Simulation summary

crystal; space group; case; method; remark; result
the gas-phase dissociative ionization e⁻ + SiMe2(nBu) → SiMe(nBu) + CH3⁺ + 2 e⁻; -; -; r2SCAN-D4//ωB97X-D3(BJ); not checked against measurements; thermochemical threshold at 0 K 12.96 eV
gaseous WCl5(NCO); -; name: pentachloro(isocyanato)tungsten; ωB97M-V//ωB97X-D3(BJ); "not checked against measurements; far from the other functionals"; "vertical electron affinity 4.17 eV; AEA 4.40 eV; first VDE of the corresponding monoanion 4.58 eV"
MoSi2; I4/mmm; interstitial ruthenium diffusion; r²SCAN; -; "Bader charge of Ru in the lowest-energy configuration -2.65 e; magnetic moment of Ru in the lowest-energy state 0.0 μB; relaxation volume Ω_rel of the lowest-energy state 26.9 Å³; shortest Ru–Si interatomic distance in the most stable configuration 2.15 Å; shortest Ru–Mo interatomic distance in the most stable configuration 2.66 Å"
amorphous InZnO_x (In/Zn = 1/1); -; O atom (bonded to 4 In at 2.08 to 2.29 Å), defect-free, quenched sample 3; r²SCAN; "such values missed their lab check; a learned potential made the glass"; "oxygen-17 quadrupolar coupling C_Q 1.77 MHz; asymmetry ηQ of the quadrupole coupling tensor 0.78"
bare β-Ga2O3(010); -; "O atom (in C5H7O2; bonded to C, and to Ga of the surface; one of 2 alike) of reacted acetylacetone (enol) (split into C5H7O2 (on Ga) and H (on O)), coverage 0.73 per nm²"; r2SCAN ΔSCF on r2SCAN+rVV10 geometries; "its lab check passed, but had no case like this; the surface is metastable, as it has a lower form; other products may be lower"; "O 1s core-electron binding energy (CEBE) from the adsorbate-free substrate's vacuum level on a scale anchored to one measured line 538.30 eV; ΔBE(O 1s) vs. the substrate peak 1.95 eV; initial-state contribution to the substrate-referenced oxygen 1s binding-energy shift 1.44 eV; O 1s final-state shift vs. the substrate line 0.51 eV"
isolated neutral P–Rh atom pair; -; lowest electronic state found, relative to the separate atoms; scalar-relativistic PBE0; not checked against measurements; "interatomic potential at 1.8 Å -2.158 eV; interatomic potential at 2 Å -2.777 eV"
hcp Co; P63/mmc; niobium–vacancy pair moving on the cobalt sublattice, path: the lowest for long-range travel; GGA-PBEsol; "a rival form or path lies close; the same calculation in RPBE missed its lab check"; "ΔP_min, lowest principal value of the transition-state elastic dipole tensor less the orientational average of the ground-state one (P > 0 for expansion) -2.4 eV; intermediate principal value of the saddle-point elastic dipole tensor relative to the orientation-averaged ground state (positive = expansive) 5.2 eV; largest principal value of the saddle-point elastic dipole tensor relative to the orientationally averaged ground-state dipole tensor (positive for lattice expansion) 7.5 eV"
aqueous conversion of [Sc(NH3)(H2O)7]³⁺ (square antiprismatic, singlet) to [Sc(NH3)(H2O)6]³⁺ (capped trigonal prismatic, singlet); -; balanced by liquid water; LC-ωPBE-D3(BJ)/SMD//B3LYP-D4 with no outer waters; not checked against measurements; ΔG°(25 °C) -13.3 kJ/mol
densified amorphous SiO2; -; reaction Si-O + H2O → Si-OH + H-O of one molecule with one Si-O bond, at one 1.62 Å bond picked as typical, with the attacked Si bonded to 4 O, and the leaving O to 2 Si at an angle of 137° to the bond; r2SCAN+rVV10; "the glass is a bond-switching model; other bonds change too; the attacked bond doesn't fully break"; reaction-energy zero-point correction ΔZPE (free gas and pristine glass as reference) 0.13 eV
tausonite (SrTiO3); -; Na_Sr center, in the growth that favours it most, with chemical potentials relative to the elements of -2.38 eV for Na and -5.94 eV for Sr; r2SCAN with HSE06 band edges; not checked against measurements; "defect formation energy of the +1 charge state for EF at the valence band edge 1.05 eV; defect formation energy of the -1 charge state for EF at the valence band edge 1.97 eV; formation energy for EF in the middle of the band gap 0.30 eV"
m-ZrO2; -; Zr_i center, charge +3, spin 1/2, about C1 symmetry, nucleus: Zr with 7 O at 2.03 to 2.38 Å and 1 Zr at 2.57 Å, part of the defect and with the most spin; HSE; not checked against measurements; "quadrupole interaction constant eQV_zz/h for zirconium-91 -72.2 MHz; asymmetry of the EFG tensor 0.19"
a vacancy of O at the 180° domain wall on (100) in polar orthorhombic (Pca21) HfO2; -; with the tetragonal pattern reversed and the polar layers in register, charge 0, defect at (0.25, 0.75, 0.25) of the non-polar parent's cell, 3-fold O site, one defect per 51 Å² of wall, wall moving with oxygen crossing the cation plane; r2SCAN+rVV10; not checked against measurements; DW migration barrier, defect-free, same wall area 0.097 eV
Mo((CH3)3CN)2(N(CH3)2)2 adsorbed on Si-terminated Mo5Si3(110); -; -; optB88-vdW//rev-vdW-DF2; "the same calculation in rev-vdW-DF2 missed its lab check on binding energies; some starts fell apart, so it may be short-lived"; "harmonic-oscillator adsorption free energy at 10 Pa, 200 °C -0.53 eV; harmonic-oscillator adsorption free energy at 10 Pa, 300 °C -0.15 eV; harmonic-oscillator adsorption free energy at 10 Pa, 400 °C 0.23 eV"
ZrF4⁻ formation from gaseous ZrF4(PH3) by electron-induced dipolar dissociation with loss of PH3⁺; -; -; r2SCAN-D4//ωB97X-D3(BJ); not checked against measurements; thermochemical threshold at 0 K 9.47 eV
bare Ru(0001); -; "reaction Ru(tmm)(CO)3 → C7H5O3Ru* + H* (by C-H scission; Ru(tmm)(CO)3 = tricarbonyl(trimethylenemethane)ruthenium) at a full inhibitor layer of ethanol (bound by EtOH → C2H5O* + ½ H2; 5.7 per nm²), 1.57 nm² cell, gas at 10 Pa"; transition-state theory on r2SCAN+rVV10; "not checked against measurements; an unconfirmed saddle; the inhibitors move aside, over an unknown barrier; with estimated vibrations"; "Ea(from adsorbed state, 250 °C) in the Arrhenius rate law 1.04 eV; log₁₀ of the Arrhenius prefactor for the surface reaction starting from the adsorbed state, in s⁻¹, at 250 °C 12.5; log10 of the forward rate constant from the adsorbed state (s⁻¹) at 250 °C 2.5; base-10 logarithm of the reverse rate coefficient in s⁻¹ at 250 °C 6.1; base-10 logarithm of the reactive sticking coefficient, 250 °C -11.6"
reaction of adsorbed Mo(CO)6 with adsorbed O to give adsorbed Mo(CO)5 and adsorbed CO2 on Mo(110) pre-covered with 4.6 O atoms per nm²; -; 1.75 nm² cell; rev-vdW-DF2; "this method missed its lab check on clean surfaces' barriers; the barrier may be too high, as the path starts above the reactants' lowest state"; activation barrier from reactants adsorbed at infinite separation 1.90 eV
aqueous [Bi(C2H5O7P2)(OH)(H2O)4]⁻; -; "pentagonal bipyramidal, singlet, ligand bound by 2 phosphoryl O, protonated at alcohol O and phosphoryl O; ligand, in any protonation state: 1-hydroxyethane-1,1-diphosphonate"; B3LYP-D4/C-PCM with 12 explicit outer waters; -; "mean coordination bond length ⟨Bi–O(phosphoryl)⟩ 2.305 Å; mean Bi–OH bond distance 2.204 Å; mean bismuth–oxygen distance for inner-sphere water ligands 2.701 Å; number of hydrogen bonds accepted from the solute by outer-shell water molecules 8; number of HOH···solute hydrogen bonds from the outer waters 12"
HfSiO4; I41/amd; Ti_Hf-H_i, charge +1, C1 symmetry, atom: the defect's H, with 1 O as neighbours; r²SCAN; -; "highest single-atom vibrational wavenumber with all other atoms frozen 3272 cm^-1; middle principal Einstein frequency of the atom with the rest of the lattice held fixed 1118 cm^-1; lowest principal Einstein frequency of the atom with the rest of the lattice held fixed 723 cm^-1"
dissociation of adsorbed COOH into adsorbed CO2 and H on Ni(111); -; -; optB88-vdW//rev-vdW-DF2; not checked against measurements; energy of reaction with all species adsorbed separately -0.18 eV
sinoite (Si2ON2); -; Ti_i center; DD-RSH-CAM; the guest may have taken a host atom's site; Ti–O nearest-neighbour bond length for charge -2 1.80 Å
the reaction TaH* + H* → Ta* + H2* on Si-terminated TaSi2(10-12); -; -; RPBE//rev-vdW-DF2; the surface itself rearranges; activation barrier from reactants adsorbed at infinite separation 0.98 eV
amorphous GaZnO_x (Ga/Zn = 1/5); -; "O atom (of a hydroxyl; neighbours Zn at 1.94 Å (which has 4 O), Zn at 2.05 Å (4 O), Zn at 2.07 Å (4 O); H at 1.003 Å; 1.0 Å from the defect) at interstitial H (charge +1; as a hydroxyl; nearest metals Zn at 2.4 Å, Zn at 2.4 Å, Zn at 2.6 Å, Zn at 2.8 Å and Zn at 2.8 Å)"; HSE06 ΔSCF on r2SCAN geometries; "a learned potential made the glass; includes a lasting rearrangement of the glass; without the cell's charged background, about 0.2 eV higher per unit of positive charge"; ΔEB(O 1s) with respect to the pristine-film O average 1.62 eV
ordered Hf0.5Zr0.5O2; P-1; Si_Zr center, an ordered alloy; HSE; the host's gap may be too narrow; "(0/−1) level relative to the valence band maximum 4.70 eV; (0/−1) level's depth below the conduction band minimum 0.75 eV; (−1/−2) level relative to the valence band maximum 4.96 eV; (−1/−2) level's depth below the conduction band minimum 0.49 eV"
O vacancy with added H near the amorphous HfO2/amorphous InGa3Zn2O8 interface; -; 5.8 Å into the amorphous HfO2 from interface 1; TASK; "one site in one model; shallow levels aren't counted; the passivant doesn't stay bonded at the defect"; "preferred charge state for a Fermi level at the valence band top of amorphous InGa3Zn2O8 3 e; stable charge state with the Fermi level at the conduction band minimum of a-InGa3Zn2O8 1 e"